compound; symmetry; system; method; result
CdZn₂Te₃; #9; -; phonons at Γ and the response to a field (r2SCAN+rVV10); "ε_s (AMSET input) 10.5; effective PO phonon energy ħω_PO 23 meV"
ordered Cd₀.₂Zn₀.₈Se; #82; (120) facet; r2SCAN; surface formation energy 0.40 J m-2
Sr₃Zn₄; #71; spin-orbit: if heavy; r2SCAN; ρ(300 K) for 8 nm × 8 nm wire (r2SCAN, SOC-corrected where applicable) 42.1 μΩ-cm
CaScPd₂; #123; -; r2SCAN; average volume per atom 19.7 Å^3/atom
Zr₄CN₃; #12; -; r2SCAN; heat of formation -1.74 eV per atom
double perovskite Gd₂ZnTiO₆; -; -; Boltzmann equation in the hybrid HSE06; "κ_C/(κ_P + κ_C) at 300 K (phonon BTE, HSE06) 15.23 %; mode-averaged relative phonon linewidth ⟨Γ/ω⟩ (HSE06 + BTE, 300 K) 3.74 %"
In₃Se₄; #166; -; r2SCAN+rVV10; heat of formation -0.66 eV per atom
Li₂SrSnO₄; #121; -; G0W0 with spin-orbit coupling; computed E_gap 5.39 eV